Simulation summary

Q: What does DFT (r2SCAN) give for CaOs₂O₆ (space group P3̄1m)?
A: The mean Bader charge (Ca) is 1.68 e, the mean Bader charge (Os) is 2.34 e and the mean Bader charge (O) is -1.06 e.

Q: What does DFT (r2SCAN) give for Rh₃GeBi₂ (space group Cmc2₁)?
A: The mean Bader charge (Rh) is -0.43 e, the mean Bader charge (Ge) is 0.37 e and the mean Bader charge (Bi) is 0.46 e.

Task: estimate the DFT (r2SCAN) result for Sc₂Fe₃Ru (space group R3̄m).
Answer: mean Bader charge (Sc) 1.47 e, mean Bader charge (Fe) -0.47 e and mean Bader charge (Ru) -1.53 e

Q: What does DFT (r2SCAN) give for ZrTaNi2 (space group Amm2)?
A: The mean Bader charge (Zr) is 1.54 e, the mean Bader charge (Ta) is 1.00 e and the mean Bader charge (Ni) is -1.27 e.

Q: What does r2SCAN+U+rVV10 give for K₂VBr₄Cl₂ (space group C2/m)?
A: The mean Bader charge (K) is 0.87 e, the mean Bader charge (V) is 1.83 e, the mean Bader charge (Br) is -0.60 e and the mean Bader charge (Cl) is -0.58 e.

Task: estimate the DFT (r2SCAN) result for YSc₂MgPd₄ (space group R3̄m).
Answer: mean Bader charge (Y) 1.67 e, mean Bader charge (Sc) 1.59 e, mean Bader charge (Mg) 1.56 e and mean Bader charge (Pd) -1.60 e

Q: What does DFT (r2SCAN) give for La₆Ir₃Ge (space group P2₁/m)?
A: The mean Bader charge (La) is 1.30 e, the mean Bader charge (Ir) is -1.99 e and the mean Bader charge (Ge) is -1.80 e.

Q: What does DFT (r2SCAN) give for YbFe₂Si₂ (space group I4/mmm)?
A: The mean Bader charge (Yb) is 1.44 e, the mean Bader charge (Fe) is 0.03 e and the mean Bader charge (Si) is -0.75 e.

Task: estimate the DFT (r2SCAN) result for SrScPd (space group P4/nmm).
Answer: mean Bader charge (Sr) 1.23 e, mean Bader charge (Sc) 1.37 e and mean Bader charge (Pd) -2.59 e

Task: estimate the DFT (r2SCAN) result for CaCuGe₂O₆ (space group C2/c).
Answer: mean Bader charge (Ca) 1.64 e, mean Bader charge (Cu) 1.29 e, mean Bader charge (Ge) 2.44 e and mean Bader charge (O) -1.30 e

Q: What does r2SCAN+rVV10 give for CsLi₂Cd₂Cl₇ (space group I4/mmm)?
A: The mean Bader charge (Cs) is 0.88 e, the mean Bader charge (Li) is 0.92 e, the mean Bader charge (Cd) is 1.23 e and the mean Bader charge (Cl) is -0.74 e.

Q: What does DFT (r2SCAN) give for U3Co3Sb4 (space group I-43d)?
A: The mean Bader charge (U) is 1.41 e, the mean Bader charge (Co) is -0.54 e and the mean Bader charge (Sb) is -0.65 e.